Simulation summary

PBEsol predicts that Li2HgSiSe3Te (Cm) has a hole mass (harmonic mean over directions) of 0.840 m_e.
TASK gives ordered Mg₀.₅Cd₀.₂₅Hg₀.₂₅Te (I4̄) (+3% biaxial strain in the (001) plane) a hole mass (harmonic mean over directions) of 0.418 m_e.
r2SCAN predicts that CaO₆Br₂ (C2/c) has a hole mass (harmonic mean over directions) of 1.978 m_e, a shear modulus (Hill average) of 16.96 GPa, a Young's modulus (Hill average) of 43.90 GPa, a Poisson's ratio (Hill average) of 0.294 and a longitudinal speed of sound in a polycrystal of 4.015 km/s.
SCAN gives Rb₃SbO₄ (Imm2) a hole mass (harmonic mean over directions) of 3.830 m_e.
TM predicts that Mg2GaVO6 (R3) has a hole mass (harmonic mean over directions) of 1.225 m_e.
r2SCAN+rVV10 gives SiCl₄ (I4̄3m) (at 1.5 GPa) a hole mass (harmonic mean over directions) of 1.525 m_e and a median energy of the optical transitions of 10.75 eV.
WC gives BaScAgSe3 (P21/m) a hole mass (harmonic mean over directions) of 0.437 m_e.
r2SCAN+D3(BJ) predicts that C₂Br₆Zn (P2₁/c) (at 2 GPa) has a hole mass (harmonic mean over directions) of 1.054 m_e.
vdW-DF-C09 gives Al₅B₂P₂As₅ (R3m) a hole mass (harmonic mean over directions) of 0.288 m_e.
MVS predicts that ordered Sn₁.₅SiGe₀.₅N₄ (Cm) (at 10 GPa) has a hole mass (harmonic mean over directions) of 0.710 m_e.
mBJ gives theta-Al₂O₃ (+2.25% shear strain between [100] and [010]) a hole mass (harmonic mean over directions) of 4.103 m_e.
r2SCAN+D3(BJ) gives C₁₀H₁₀Cl₂HgN₆O₂ (P1̄) (at 1.5 GPa) a hole mass (harmonic mean over directions) of 1.519 m_e.
PBEsol gives CsNa₂SbSe₄ (I4̄2m) (+1.6% uniaxial strain along [100]) a hole mass (harmonic mean over directions) of 1.936 m_e, an energy relative to the unstrained cell of 0.718 meV/atom and a uniaxial stress, positive in tension of 0.432 GPa.
PBEsol predicts that Pb₂SnTi₃O₉ (P4/mmm) (at 2 GPa) has a hole mass (harmonic mean over directions) of 0.416 m_e.
r2SCAN+D3(BJ) predicts that Cu₃ScAl₂Se₆ (C2) has a hole mass (harmonic mean over directions) of 0.626 m_e.
r2SCAN+D3(BJ) predicts that Ba₂SOCl₂ (C2) (remark: doubtful) has a hole mass (harmonic mean over directions) of 2.863 m_e.
r2SCAN gives BaPb₂Sc₄O₉ (R3̄m) a hole mass (harmonic mean over directions) of 1.673 m_e.
r2SCAN predicts that Tl₂MnF₆ (P3̄m1) has a hole mass (harmonic mean over directions) of 1.768 m_e, a shear modulus (Hill average) of 10.52 GPa, a Young's modulus (Hill average) of 28.52 GPa, an elastic constant C11 of 55.22 GPa, an elastic constant C12 of 33.10 GPa and an elastic constant C13 of 22.36 GPa.
GFN1-xTB (tight binding) predicts that Si (C2/m) (+2.4% biaxial strain in the (010) plane) has a hole mass (harmonic mean over directions) of 0.378 m_e, an energy relative to the unstrained cell of 11.65 meV/atom and a mean in-plane stress, positive in tension of 3.239 GPa. Measurements on unstrained Si (Fd-3m) find a hole mass of 0.56 m_e (single value).
TPSS gives tetragonal LaVO₄ (remark: doubtful) a hole mass (harmonic mean over directions) of 1.561 m_e.
SCAN predicts that La₂YIn₃Se₆ (C2/m) has a hole mass (harmonic mean over directions) of 0.283 m_e.
r2SCAN gives SrIn2O4 (Ama2) a hole mass (harmonic mean over directions) of 1.260 m_e.
PBEsol gives Ag3AsS4 (Pmn21) (+2.25% shear strain between [100] and [010]) (remark: doubtful: the gap is so narrow that the bands may be inverted) a hole mass (harmonic mean over directions) of 0.201 m_e.
SG4 predicts that ordered Mg₀.₂₅Hg₀.₇₅S (C2/m) has a hole mass (harmonic mean over directions) of 0.414 m_e.
r2SCAN+D3(BJ) gives C₆H₅NSe₃ (P2₁/m) (at 1 GPa) (remark: doubtful) a hole mass (harmonic mean over directions) of 1.823 m_e.
HLE17 predicts that CdSiN2 (I-42d) (+1.2% biaxial strain in the (001) plane) (remark: doubtful) has a hole mass (harmonic mean over directions) of 1.244 m_e.
LDA gives anatase-type SnO₂ (I4₁/amd) (on the lattice of ZrO2) a hole mass (harmonic mean over directions) of 4.778 m_e.
PBEsol predicts that SrMg₂P₂O₈ (R3m) (remark: doubtful) has a hole mass (harmonic mean over directions) of 3.997 m_e.
WC predicts that ordered In₀.₄Al₀.₆P₀.₈Sb₀.₂ (Imm2) has a hole mass (harmonic mean over directions) of 0.341 m_e.
LDA gives LiBSe₂ (I4̄2d) (-0.5% uniaxial strain along [001]) a hole mass (harmonic mean over directions) of 0.355 m_e, a median energy of the optical transitions of 5.804 eV, an energy relative to the unstrained cell of 0.047 meV/atom and a uniaxial stress, positive in tension of -0.155 GPa.
PBEsol+D3(BJ) gives ordered Ag₂Si₀.₅Ge₀.₅S₃ (Cm) (at 8 GPa) a hole mass (harmonic mean over directions) of 0.825 m_e.
mBEEF predicts that CS₂ (P4₂/mnm) (+0.75% biaxial strain in the (001) plane) (remark: doubtful) has a hole mass (harmonic mean over directions) of 1.330 m_e.